First-principles data

With GW (G0W0 from r2SCAN), we obtain for angelellite (Fe4As2O11) (space group P-1) (remark: not the ground state) a calculated largest energy gap near the Fermi level of 2.544 eV and a calculated energy separation between the highest filled and lowest empty states of 2.544 eV.
Calculations on a neutral V_Pb center (site 2 of 2) in PbCd₂Te₃ (space group P1, No. 1) (36-atom supercell) with r2SCAN yield an average outward displacement of the defect's nearest neighbors of -0.380 Å and a largest host-atom relaxation distance of 0.525 Å.
With PBEsol, we obtain for the (10-10) surface of Sc2HfB6 (space group P6/mmm) (4.7 Å film) a specific surface energy of 3.29 J m⁻².
With r2SCAN+SOC, we obtain for Pt₃Au (space group Pm-3m, No. 221) a mean density of states in a window of roughly ±0.4 eV centred on E_F of 0.975 states/eV per atom.
With PBEsol, we obtain for a Tl_Sn center (next to 1 Ge, 1 Si and 2 Sn) in SnGe₂Si₄ (space group P1, No. 1) (1 in every 4 substituted) a mean density of states in a window of roughly ±0.4 eV centred on E_F of 0.093 states/eV per atom.
Calculations on an As_S center (next to 1 Cu and 3 Sc) in YSc₄CuS₈ (space group R3m, No. 160) (1 in every 16 substituted) with r2SCAN yield a lattice parameter a of 7.502 Å, a lattice parameter c of 18.96 Å, an avg. dopant–NN distance (4 neighbors) of 2.629 Å and a volume change per atom of 0.726 %.
With GFN1-xTB (tight binding), we obtain for ZrTaNb₄W₂S₁₆ (space group Amm2, No. 38) an atomic volume of 17.2 A^3/atom.
Calculations on a Cd_In center (10-fold site) in BaIr₂In₉ (space group P6/mmm, No. 191) (1 in every 18 substituted) with HSE06 yield a ΔE_sub of 0.08 eV.